{"formula": "α-cristobalite SiO2(101) with 4.9 single silanols per nm²", "case": "band of the O-H stretch of OH bonded to Hf (the 2nd highest in wavenumber of 3 such; one mode per cell) at the reacting site before the step Hf-O-H* + ZnEt2 → Hf-O-ZnEt* + C2H6 (earlier: HfCl4 binds at O-H and loses Cl as HCl, then H2O replaces the grafted group's Cl with OH, releasing HCl (three times)), 1.6 nm² cell", "xc": "r2SCAN+rVV10", "average length of the stretching bonds [Å]": 0.959, "axial component of the bond's Cartesian interatomic force constant [eV/Å²]": 51.2}
{"formula": "monoclinic HfO2(001) surface after amination, with 3.8 bridging NH2 per nm² and 3.8 bridging OH per nm²", "case": "band of the N-H stretch of weakly hydrogen-bonded NH bonded to two Hf and Si (one mode per cell) at the reacting site after the step N-H* + SiMe3(NMe2) → N-SiMe3* + HNMe2, 1.1 nm² per periodic cell", "xc": "rev-vdW-DF2", "remark": "the product may have lower forms", "average length of the stretching bonds [Å]": 1.033}
{"formula": "clean β-Si3N4(0001) surface", "case": "band of the N-C stretch of CH2 bonded to C and N (the 4th highest in wavenumber of 4 such; one mode per cell) at the reacting site after the step Hf(NEtMe)4 → Hf(NEtMe)3* + NEtMe*, 1.5 nm² per periodic cell", "xc": "r2SCAN+rVV10", "remark": "the product may have lower forms", "average length of the stretching bonds [Å]": 1.509, "axial component of the bond's Cartesian interatomic force constant [eV/Å²]": 13.2, "participation of the named motion in the band [%]": 45}